Computed values

amorphous In-Zn-O with In:Zn = 1:5, O atom (bonded to 4 Zn; 3.31 Å from the defect) at an O vacancy holding two H (charge 0; as two H on metals; the missing O was bonded to 4 Zn; nearest metals Zn at 1.7 Å, Zn at 2.0 Å, Zn at 2.1 Å, Zn at 2.6 Å and In at 3.1 Å) by DFT (r2SCAN) (remark: not checked against measurements; a learned potential made the glass; with the core hole its sign may differ) => O 1s binding energy shift in the initial-state approximation, relative to the O mean in the pristine film -0.28 eV, initial-state O 1s core-level binding energy shift relative to the same atom in the defect-free structure 0.07 eV
amorphous oxide with a metal composition of In:Ga:Zn = 3:1:1, O atom (bonded to 4 In; 2.68 Å from the defect) at an O vacancy holding two H (charge +2; as one H on metal and a hydroxyl; the missing O was bonded to 3 In and 1 Zn; nearest metals In at 2.1 Å, In at 2.2 Å, Zn at 2.7 Å, In at 2.7 Å and Zn at 2.9 Å) by DFT (r2SCAN) (remark: not checked against measurements; a learned potential made the glass; without the cell's charged background, about 0.2 eV higher per unit of positive charge; with the core hole its sign may differ) => O 1s binding energy shift in the initial-state approximation, relative to the O mean in the pristine film 0.50 eV, initial-state O 1s core-level binding energy shift relative to the same atom in the defect-free structure 0.21 eV
amorphous In-Ga-Zn oxide (In:Ga:Zn = 1:3:2), O atom (bonded to 1 In, 1 Ga and 1 Zn; 3.75 Å from the defect) at interstitial H (charge +1; as a hydroxyl; nearest metals Zn at 2.4 Å, In at 2.5 Å, Zn at 2.6 Å, Ga at 2.8 Å and Zn at 3.5 Å) by DFT (r2SCAN) (remark: not checked against measurements; a learned potential made the glass; without the cell's charged background, about 0.2 eV higher per unit of positive charge; with the core hole its sign may differ) => O 1s binding energy shift in the initial-state approximation, relative to the O mean in the pristine film -0.30 eV, initial-state O 1s core-level binding energy shift relative to the same atom in the defect-free structure 0.26 eV
amorphous In-Zn-O with In:Zn = 1:3, O atom (neighbours Zn at 1.97 Å (which has 4 O), Zn at 2.01 Å (4 O), In at 2.10 Å (5 O), In at 2.34 Å (6 O)), pristine, quenched model 5 by DFT (r2SCAN) (remark: not checked against measurements; a learned potential made the glass) => O 1s binding energy shift in the initial-state approximation, relative to the O mean in the pristine film -0.05 eV
amorphous In-Ga-O with In:Ga = 1:5, O atom (bonded to 3 Ga; 3.16 Å from the defect) at an O vacancy with one H 3.2 Å away (charge -1; as H on metal; the missing O was bonded to 3 Ga; the metals nearest to the vacant site are Ga at 1.6 Å, In at 1.8 Å, Ga at 2.1 Å, Ga at 3.1 Å and Ga at 3.4 Å) by DFT (r2SCAN) (remark: not checked against measurements; a learned potential made the glass; metals trap two of the electrons, and in HSE06 such forms are almost never as stable as charge +1; without the cell's charged background, about 0.2 eV higher per unit of positive charge; with the core hole its sign may differ) => O 1s binding energy shift in the initial-state approximation, relative to the O mean in the pristine film -0.31 eV, initial-state O 1s core-level binding energy shift relative to the same atom in the defect-free structure -0.45 eV
amorphous oxide with a metal composition of In:Ga:Zn = 1:4:1, O atom (bonded to 2 Ga and 1 Zn; 3.74 Å from the defect) at interstitial H (charge -1; as a hydroxyl; nearest metals Ga at 2.4 Å, Zn at 2.5 Å, Ga at 2.8 Å, In at 2.8 Å and Zn at 3.0 Å) by DFT (r2SCAN) (remark: not checked against measurements; a learned potential made the glass; metals trap two of the electrons, and in HSE06 such forms are almost never as stable as charge +1; without the cell's charged background, about 0.2 eV higher per unit of positive charge; with the core hole its sign may differ) => O 1s binding energy shift in the initial-state approximation, relative to the O mean in the pristine film -0.18 eV, initial-state O 1s core-level binding energy shift relative to the same atom in the defect-free structure 0.00 eV
In2O3 in the amorphous state, O atom (bonded to 4 In; 3.51 Å from the defect) at interstitial H (charge +1; as a hydroxyl; nearest metals In at 2.6 Å, In at 2.7 Å, In at 2.7 Å, In at 2.9 Å and In at 2.9 Å) by DFT (r2SCAN) (remark: not checked against measurements; a learned potential made the glass; without the cell's charged background, about 0.2 eV higher per unit of positive charge; with the core hole its sign may differ) => O 1s binding energy shift in the initial-state approximation, relative to the O mean in the pristine film 0.19 eV, initial-state O 1s core-level binding energy shift relative to the same atom in the defect-free structure -0.03 eV
amorphous oxide with a metal composition of In:Ga:Zn = 3:2:1, O atom (neighbours In at 2.09 Å (which has 5 O), In at 2.10 Å (5 O), In at 2.14 Å (6 O); 2.57 Å from the defect) at interstitial H (charge -1; as H on metal; nearest metals In at 1.8 Å, In at 2.2 Å, Ga at 3.0 Å, Zn at 3.6 Å and In at 3.7 Å) by DFT (r2SCAN) (remark: not checked against measurements; a learned potential made the glass; usually not the lowest form at this charge; includes a lasting rearrangement of the glass; without the cell's charged background, about 0.2 eV higher per unit of positive charge; with the core hole its sign may differ) => O 1s binding energy shift in the initial-state approximation, relative to the O mean in the pristine film -0.60 eV, initial-state O 1s core-level binding energy shift relative to the same atom in the defect-free structure -0.56 eV